[r2SCAN ΔSCF on r2SCAN+rVV10 geometries] Mo(110) surface with a 1/2 ML (2×1) oxygen overlayer in threefold sites, surface Mo atom (bonded to O and 10 Mo, and to O of the adsorbate; 1.1 Å below the adsorbate-free surface's top heavy atom) beside reacted acetylacetone (enol) (split into C5H7O2 (on Mo) and H (on Mo)), surface concentration Γ = 0.89 nm⁻² (remark: its lab check passed, but had no case like this; other products may be lower): molybdenum 3d5/2 electron binding energy below the Fermi level after calibration against a single experimental peak = 228.15 eV, Mo 3d5/2 core-level shift with respect to the substrate line = 0.25 eV, initial-state contribution to the substrate-referenced molybdenum 3d5/2 binding-energy shift = 0.39 eV, screening component of the substrate-referenced molybdenum 3d5/2 binding-energy shift = -0.14 eV